Computed values

1. formation of NH2NH* and H* from N2H4* on the Ru(0001) slab with EtCp preadsorbed at a surface density of 1.9 nm⁻², 1.59 nm² of surface per periodic cell: r2SCAN+rVV10//rev-vdW-DF2 (remark: not checked against measurements) surface reaction energy ΔE, each adsorbate in its own cell -1.01 eV